Computed values

- MgSc$_{2}$O$_{4}$ (R3m): DFT (LDA) (remark: doubtful: it includes the strain energy of another functional's geometry) ΔH$_{f}$ -3.61 eV per atom
- Cs2KIrO6 (Fm-3m): BLYP (remark: doubtful: it includes the strain energy of another functional's geometry) ΔH$_{f}$ -1.11 eV per atom
- Cu$_{2}$TlGaSe$_{4}$ (I-42m): DFT (LDA) ΔH$_{f}$ -0.34 eV per atom
- Y2Si (Cmcm): DFT-r2SCAN ΔH$_{f}$ -0.64 eV per atom
- TlNaCdSnS$_{4}$ (I-4): DFT (LDA) (remark: doubtful: it relaxed to a cell whose proportions differ from the given one's by over 8%) ΔH$_{f}$ -0.66 eV per atom
- MgScAuPt (P4mm): DFT-HSE06 (remark: doubtful: it includes the strain energy of another functional's geometry) ΔH$_{f}$ -0.97 eV per atom
- Ta$_{3}$MoCo$_{2}$ (Fmm2): PET-OMat-S (machine-learned potential) ΔH$_{f}$ -0.20 eV per atom
- TiWC (Pmn21): DFT (LDA) ΔH$_{f}$ -0.54 eV per atom